First-principles data

MnCoSn2 [P6/mmm], spins up-up-down
functional: PBEsol
remark: doubtful
E − E(FM start): 105.9 meV per Mn atom

Mn2PtAl3 [Pmmm, No. 47], spins 90° spiral
functional: HSE06
remark: doubtful: it includes the strain energy of another functional's geometry
E − E(FM start): -71.52 meV per Mn atom

TaMnIr6 [P4/mmm, No. 123], spins up-up-down
functional: r2SCAN
remark: doubtful
E − E(FM start): 54.26 meV per Mn atom

Tl2CuMnCl6 [C2/m, No. 12], spins up-up-down
functional: PBEsol
remark: doubtful
E − E(FM start): 69.15 meV per Mn atom

CsK2MnSe4 [I-42m], spins 120° spiral
functional: HSE06
remark: doubtful
E − E(FM start): -9.377 meV per Mn atom

MnMoIr6 [P-6m2, No. 187], spins up-up-down
functional: r2SCAN
remark: doubtful
E − E(FM start): 46.31 meV per Mn atom

Mn2NiZnC [P4/mmm, No. 123], spins 120° spiral
functional: AM05
remark: doubtful
E − E(FM start): 27.57 meV per Mn atom

MnNi3Ga2 [P-3m1, No. 164], spins up-up-down
functional: OFR2
remark: doubtful
E − E(FM start): -2.711 meV per Mn atom

MnRu2As [P4/mmm, No. 123], spins up-up-down
functional: LDA
remark: doubtful
E − E(FM start): 34.25 meV per Mn atom

TaMnIr2 [P4/mmm], spins 120° spiral
functional: BLYP
remark: doubtful
E − E(FM start): 37.05 meV per Mn atom

Mn2N [P-31m, No. 162], spins up-up-down
functional: HSE06
remark: doubtful: it includes the strain energy of another functional's geometry
E − E(FM start): -228.0 meV per Mn atom

Ba2PbMnO6 [P-3m1, No. 164], spins up-up-down
functional: r2SCAN
remark: doubtful
E − E(FM start): -17.06 meV per Mn atom